Q: What does optPBE-vdW give for a thin (11-20)-oriented layer of NiSnBi intermetallic (about 8 Å thick (on the ordered crystal's own axes))?
A: The calculated bandgap energy is 0.00 eV.

Task: estimate the DFT (LDA) result for Zr4NiGa [I422].
Answer: average DOS within approximately ±0.2 eV of the Fermi level 1.151 states/eV per atom

Task: estimate the DFT-r2SCAN result for a neutral missing Co atom (next to 12 Co) in cubic Co7Ga intermetallic [Fm-3m] (32-atom cell) (remark: doubtful).
Answer: net μ_spin per cell 46.28 μB

Task: estimate the DFT-HSE06 result for the (010) surface of monoclinic cadmium zinc telluride (CdZn3Te4) [Cm] (6.5 Å film).
Answer: ionization potential 5.74 eV